4Hb-tantalum(IV) selenide in #194, O-on-Se substitution (site 2 of 2), 1 in every 24 substituted
functional: rev-vdW-DF2
density of states within about 0.4 eV of the Fermi level: 0.550 states/eV per atom

LaPt2AlSi in #129, neutral Pt vacancy (4-fold site), cell size N_atoms = 40
functional: r2SCAN+SOC
density of states within about 0.4 eV of the Fermi level: 0.589 states/eV per atom

Zn8S5SeTe2 in #156, neutral S vacancy (site 5 of 5), 64-atom host supercell, chemical potentials taken from the elemental phases
functional: SevenNet-0 (machine-learned potential)
defect formation energy: 3.15 eV

Ta2Re4W in #12
functional: r2SCAN
density of states within about 0.4 eV of the Fermi level: 0.615 states/eV per atom
energy of mixing from Ta2W5 and Ta2Re5 in the C2/m structure: -36.36 meV/atom

Nb5Ir4Zn in #123, Ta-on-Nb substitution (site 2 of 3), 1 in every 20 substituted
functional: PBEsol
density of states within about 0.4 eV of the Fermi level: 0.792 states/eV per atom

CaLaPt2Ni6B2 in P6/mmm, neutral Ni vacancy, 36-atom cell, from the pure elements
functional: HSE06
remark: doubtful: it includes the strain energy of another functional's geometry
defect formation energy: 1.92 eV

gallium(III) antimonide in #166
functional: PBEsol+D3(BJ)
density of states within about 0.2 eV of the Fermi level: 0.048 states/eV per atom

ZnIn4Ga5 in #1
functional: BEEF-vdW
density of states within about 0.4 eV of the Fermi level: 0.397 states/eV per atom

(100)-oriented La8Al2Ge surface in #12, 8.8 Å thick layer
functional: r2SCAN
density of states within about 0.2 eV of the Fermi level: 1.091 states/eV per atom

Y2ZrIr3 in P63/mmc, (10-10) surface, 14.6 Å film
functional: HSE06
calculated band gap: 0.00 eV

Ba2Au7Bi in P-4m2, Cd substituting for Bi, 1 in 4
functional: PBEsol
density of states within about 0.4 eV of the Fermi level: 0.351 states/eV per atom

(001)-oriented indium orthotantalate surface in #12, 6.6 Å thick layer
functional: HSE06
mean distance to the nearest neighbour: 1.906 Å
distance between the film's outermost nuclei: 6.579 Å
shortest distance between two atoms: 1.711 Å